Calculated properties

Calculations on Al2Nb3Pt4 in C2/m with DFT-r2SCAN yield a Re ε_r at 633 nm wavelength of -2.3 and an ε″(633 nm) of 30.
Calculations on LaAgAuAl2 in I-4m2 with DFT-r2SCAN yield a Re ε_r at 633 nm wavelength of -3.2 and an ε″(633 nm) of 12.
Calculations on Ba6Pt2S in R-3 with DFT-r2SCAN yield a Re ε_r at 633 nm wavelength of -0.82 and an ε″(633 nm) of 4.6.
Calculations on MoTiV2 in P4/mmm with DFT-r2SCAN yield a Re ε_r at 633 nm wavelength of -0.74 and an ε″(633 nm) of 26.
With DFT-r2SCAN, we obtain for AgPdZr in P63/mmc a Re ε_r at 633 nm wavelength of -4.3 and an ε″(633 nm) of 9.1.
With DFT-r2SCAN, we obtain for Ba2ScPt4Ga3 in P-4m2 a Re ε_r at 633 nm wavelength of -4.2 and an ε″(633 nm) of 11.
Calculations on OsPZr in Pnma with DFT-r2SCAN yield a Re ε_r at 633 nm wavelength of 9.9 and an ε″(633 nm) of 25.
With DFT-r2SCAN, we obtain for Sr5Zn3 in P4/mmm a Re ε_r at 633 nm wavelength of -9.1 and an ε″(633 nm) of 7.8.
Calculations on Ag3TeS3 in P21/m with DFT-r2SCAN yield a Re ε_r at 633 nm wavelength of 9.9 and an ε″(633 nm) of 7.4.
With DFT-r2SCAN, we obtain for DyRhZn in Pnma a Re ε_r at 633 nm wavelength of -1.4 and an ε″(633 nm) of 23.
With DFT-r2SCAN, we obtain for Pd2Ag2Ga7 in C2/m a Re ε_r at 633 nm wavelength of -15 and an ε″(633 nm) of 30.
With DFT-r2SCAN, we obtain for AgAu5Mg3 in P63/mcm a Re ε_r at 633 nm wavelength of -20 and an ε″(633 nm) of 9.6.
With DFT-r2SCAN, we obtain for Bi3SZr5 in P63/mcm a Re ε_r at 633 nm wavelength of -2.9 and an ε″(633 nm) of 18.
Calculations on WFeNiIr in I-4m2 with DFT-r2SCAN yield a Re ε_r at 633 nm wavelength of 5.4 and an ε″(633 nm) of 36.
Calculations on GeLa2Si in Cmc21 with DFT-r2SCAN yield a Re ε_r at 633 nm wavelength of 5.7 and an ε″(633 nm) of 16.
Calculations on NiCu5In2 in P4/mmm with DFT-r2SCAN yield a Re ε_r at 633 nm wavelength of -13 and an ε″(633 nm) of 11.
With DFT-r2SCAN, we obtain for Au9SrZn3 in C2/m a Re ε_r at 633 nm wavelength of -16 and an ε″(633 nm) of 14.
With DFT-r2SCAN, we obtain for NiPt2Sc4Zn in R-3m a Re ε_r at 633 nm wavelength of -2.3 and an ε″(633 nm) of 7.0.
Calculations on Sr2PtCu in Amm2 with DFT-r2SCAN yield a Re ε_r at 633 nm wavelength of -1.1 and an ε″(633 nm) of 13.
With DFT-r2SCAN, we obtain for CaBe2Ge2-type Ge2LaPt2 a Re ε_r at 633 nm wavelength of -3.4 and an ε″(633 nm) of 13.
Calculations on Ba2In3Pd2 in C2/m with DFT-r2SCAN yield a Re ε_r at 633 nm wavelength of -2.9 and an ε″(633 nm) of 16.
With DFT-r2SCAN, we obtain for Cu5Sc2Zn12 in R-3m a Re ε_r at 633 nm wavelength of -8.7 and an ε″(633 nm) of 12.
With DFT-r2SCAN, we obtain for Sc2Sb in I4/mmm a Re ε_r at 633 nm wavelength of 5.5 and an ε″(633 nm) of 8.2.
With DFT-r2SCAN, we obtain for AlMo2V in P42/mmc a Re ε_r at 633 nm wavelength of 3.5 and an ε″(633 nm) of 31.